V₆SiSb [Pm3̄, cubic] was studied in DFT (r2SCAN), where its electrons per atom (filled shells, V 3d) equals 4.1, its band centre from the Fermi level (filled shells, V 3d) equals -1.41 eV, its electrons per atom (filled shells, Si 3p) equals 3.2, its band centre from the Fermi level (filled shells, Si 3p) equals -3.33 eV, its electrons per atom (filled shells, Sb 5s) equals 1.4 and its band centre from the Fermi level (filled shells, Sb 5s) equals -10.98 eV. Within DFT (r2SCAN), Ag₂Ca₅Sb [I4/mcm, tetragonal] is found to have an electrons per atom (filled shells, Ag 4d) of 9.9, a band centre from the Fermi level (filled shells, Ag 4d) of -5.22 eV, an electrons per atom (filled shells, Sb 5s) of 1.8, a band centre from the Fermi level (filled shells, Sb 5s) of -9.58 eV, an electrons per atom (filled shells, Sb 5p) of 4.9 and a band centre from the Fermi level (filled shells, Sb 5p) of -2.77 eV. Zr4In3Al [P4/mmm] was studied in DFT (r2SCAN), where its electrons per atom (filled shells, Al 3p) equals 2.2 and its band centre from the Fermi level (filled shells, Al 3p) equals -2.57 eV. Within DFT (r2SCAN), TiIrGa [P-62m] is found to have an electrons per atom (filled shells, Ti 3d) of 2.8, a band centre from the Fermi level (filled shells, Ti 3d) of -2.34 eV, an electrons per atom (filled shells, Ir 5d) of 7.9, a band centre from the Fermi level (filled shells, Ir 5d) of -3.43 eV, an electrons per atom (filled shells, Ga 4s) of 1.1 and a band centre from the Fermi level (filled shells, Ga 4s) of -7.45 eV.